Calculated properties

When titanium trichloride in C2/m is calculated with r²SCAN+U+rVV10, the C44 is 5.1 GPa, the C55 is 3.3 GPa, the C66 is 19.1 GPa, the C15 is 0.4 GPa, the C25 is -0.9 GPa and the C35 is -0.1 GPa. We ran r2SCAN on Ni₂Zr₃Sc in Pmc2₁ and found that its C44 is 33.9 GPa, its C55 is 41.0 GPa and its C66 is 28.7 GPa. We ran r2SCAN on Ni2Bi3 in R-3c and found that its C11 is 127 GPa, its C12 is 61.6 GPa, its C13 is 63.9 GPa, its C33 is 116 GPa, its C44 is 41.5 GPa and its C14 is -2.4 GPa. When Sr₇ZrB₆O₁₈ in R3̄ is calculated with r2SCAN, the C11 is 87.5 GPa, the C12 is 18.3 GPa, the C13 is 19.9 GPa, the C33 is 106 GPa, the C44 is 43.6 GPa and the C14 is -8.1 GPa.